First-principles data

Compound, Case, Method, Remark, net atoms-in-molecules (Bader) charge on the adsorbate [e], ΔE_vac on adsorption [eV]
"CF4 adsorbed on GaN(0001), with NH2 on three in four of the top Ga atoms and NH3 on the rest", "coverage 0.95 per nm², intact", r2SCAN+rVV10, the slab has an unscreened polarization field, -0.02, 0.00